CaAu3BiF2 (space group Pm) | DFT-r2SCAN | heat of formation -1.76 eV per atom
monoclinic AlMo<sub>5</sub>O<sub>9</sub> (space group P2/c) | r2SCAN+U | incompressibility 205 GPa
monoclinic Sr<sub>3</sub>PtTe<sub>4</sub> (space group P2<sub>1</sub>/m) | DFT-r2SCAN | atomic volume 35.6 Å³/atom
tetragonal Mn<sub>4</sub>Ir<sub>2</sub>Zn<sub>2</sub>C (space group P4/mmm) | DFT-r2SCAN | maximum on-site magnetic moment 3.02 Bohr magnetons | saturation magnetisation μ_0M_s 1.35 T | abs(P(E<sub>F</sub>)) 54 % | energy gain of the FM state over the most stable alternative spin configuration 6 meV per magnetic atom
FePd3Ga4 (space group R3) | DFT-r2SCAN (remark: the magnetic order is undecided) | net magnetic moment μ 0.00 μ_B/atom
cristobalite-type PON (100) (space group I2<sub>1</sub>2<sub>1</sub>2<sub>1</sub>) | r2SCAN+rVV10 | ionization energy 8.72 eV
monoclinic Bi<sub>2</sub>IrSe<sub>5</sub> (space group P2/m) | r2SCAN+rVV10 | atomic volume 25.6 Å³/atom
monoclinic Ge<sub>2</sub>WSe<sub>7</sub> (space group C2) | r2SCAN+rVV10 | heat of formation -0.31 eV per atom
monoclinic Cs<sub>3</sub>K<sub>2</sub>Al<sub>3</sub>TiF<sub>18</sub> (space group Cm) | DFT-r2SCAN | heat of formation -3.59 eV per atom
ZnGe(NH3)2(S4)S2 (space group I212121) | DFT-HSE06 | net magnetic moment μ 0.00 μ_B/atom
orthorhombic Zr<sub>3</sub>Co<sub>3</sub>GaSi<sub>2</sub> (space group Pnma) | DFT-r2SCAN | incompressibility 149 GPa
TcClF3 (space group P21/c) | r2SCAN+rVV10 | heat of formation -2.03 eV per atom
rhombohedral AgInS<sub>2</sub> (space group R-3m) | r2SCANh | net magnetic moment μ 0.00 μ_B/atom
hexagonal RbBC<sub>8</sub> (space group P-62m) | DFT-r2SCAN | elastic shear modulus 62 GPa | Young modulus 150 GPa
Sr2SnC3 (space group C2/m) | r2SCAN+rVV10 | atomic volume 22.7 Å³/atom
Ga2AlAs3 (space group Imm2) | DFT-r2SCAN | mass density 4.75 g/cc | decomposition energy (negative if stable) 3 meV atom⁻¹ | E<sub>coh</sub> per atom 3.49 eV per atom